According to DFT (LDA), Cs3Tl2Cl5 [P4/mmm] (remark: doubtful: it includes the strain energy of another functional's geometry) has a formation energy per atom of -1.65 eV atom⁻¹.